DFT results

Task: estimate the DFT (PBEsol) result for the (110) Sr3CaZn2 surface in No. 123 (slab thickness = 8.2 Å).
Answer: E_vac − EF 2.76 eV

Task: estimate the DFT-LDA result for a (110)-oriented film of YbIr (around 12 Å in thickness).
Answer: E_vac − EF 3.92 eV